Computed values

Task: estimate the DFT (PBEsol) result for Ca$_6$Y$_2$O in Fm-3m.
Answer: Poisson's ratio (Voigt–Reuss–Hill average) 0.399

Q: What does SG4 give for Sb$_3$Te$_4$ in P6$_3$/m?
A: The ΔE$_f$ is 0.03 eV atom⁻¹.

Task: estimate the DFT (PBEsol) result for Ba$_4$RhP in C2/m ((001) in-plane biaxial strain of +0.8%).
Answer: N(E) within ~0.2 eV of E$_F$ 0.748 states/eV per atom, elastic strain energy 0.254 meV atom⁻¹ and average of the two in-plane principal stresses (tension taken as positive) 0.168 GPa

Task: estimate the DFT (PBEsol) result for Mg8SeTe7 in Fmm2 (+1.5% biaxial strain in the (100) plane).
Answer: atomic volume 32.9 Å³ per atom